First-principles data

## Ba1 O5 Ra4 [R$\bar{3}$m, rhombohedral]
r²SCAN+rVV10 results
bulk modulus: 72 GPa

## B3 Ge1 Pt8 [P$\bar{3}$m1, trigonal]
r²SCAN results
bulk modulus: 207 GPa

## Zn2GaO2(BO3) [Pbam]
r²SCAN results
bulk modulus: 185 GPa

## Y2RhCuAs2 [Pmmn]
r²SCAN results
bulk modulus: 109 GPa